LaAuSe [P4/nmm] was studied in HSE06, where its calculated band gap equals 0.4 eV.
Fe₂PtAl₃ [P4/mmm] was studied in SOGGA, where its calculated band gap equals 0.0 eV.